{"compound": "CaAlSiN3", "space_group": "#9", "method": "DFT (r2SCAN)", "ΔHf [eV atom⁻¹]": -1.5}
{"compound": "Y2(OH)3F3", "space_group": "P-6", "method": "r2SCAN+rVV10", "density ρ [g/cm³]": 4.26, "formation energy with respect to competing phases [meV atom⁻¹]": 2, "cohesive energy of the solid [eV atom⁻¹]": 5.48}
{"compound": "Li2MgSiSe4", "space_group": "#7", "method": "r2SCAN+rVV10", "net magnetization [μ_B/atom]": 0.0}
{"compound": "LaGdAl4", "space_group": "#216", "method": "DFT (r2SCAN)", "density ρ [g/cm³]": 5.21, "formation energy with respect to competing phases [meV atom⁻¹]": 21, "cohesive energy of the solid [eV atom⁻¹]": 4.25, "N(EF) [per eV per atom]": 0.44}
{"compound": "CaMnBr4", "space_group": "#43", "method": "a study of an altermagnet's splitting in HSE06 (with r2SCAN+U+rVV10's k-mesh correction)", "HSE06 mean altermagnetic band splitting [eV]": 0.035}
{"compound": "PrMg2PdSn", "space_group": "#139", "method": "DFT (r2SCAN)", "ΔHf [eV atom⁻¹]": -0.7}
{"compound": "BaV2Cl6", "space_group": "#162", "method": "r2SCAN+U", "remark": "the magnetic order is undecided", "net magnetization [μ_B/atom]": 0.7}
{"compound": "Tl2LaBr5", "space_group": "Pbam", "method": "DFT-PBE", "ΔHf [eV atom⁻¹]": -1.4}
{"compound": "LiMnCrO4", "space_group": "Imma", "system": "start: r²SCAN", "method": "G0W0 from r2SCAN", "r2SCAN+G0W0 band gap [eV]": 2.10, "minimum direct quasiparticle gap within a single spin channel (G_0W_0, r²SCAN starting point) [eV]": 2.11, "exchange splitting of the conduction band minimum from G0W0 on top of r2SCAN [eV]": 0.00, "VBM spin splitting from G0W0 with an r2SCAN starting point [eV]": 0.00}
{"compound": "Mn4Fe3ZnC2", "space_group": "#47", "method": "DFT (r2SCAN)", "net magnetization [μ_B/atom]": 1.2}
{"compound": "CrSbS3", "space_group": "#62", "method": "DFT-PBE", "density ρ [g/cm³]": 4.33, "formation energy with respect to competing phases [meV atom⁻¹]": 1, "cohesive energy of the solid [eV atom⁻¹]": 3.70}
{"compound": "CaFeF5", "space_group": "#15", "method": "a study of an altermagnet's splitting in HSE06 (with r2SCAN+U's k-mesh correction)", "HSE06 mean altermagnetic band splitting [eV]": 0.024}
{"compound": "SrGa2As2", "space_group": "R-3m", "method": "DFT-PBE", "net magnetization [μ_B/atom]": 0.0}
{"compound": "LiZnP", "space_group": "#186", "method": "DFT (r2SCAN)", "density ρ [g/cm³]": 3.82, "cohesive energy of the solid [eV atom⁻¹]": 2.76}
{"compound": "Y2Fe2Ga2C", "space_group": "#12", "method": "DFT (r2SCAN)", "net magnetization [μ_B/atom]": 0.0}
{"compound": "MnC2O5", "space_group": "#43", "method": "DFT-PBE", "cell volume per atom [Å³ per atom]": 21}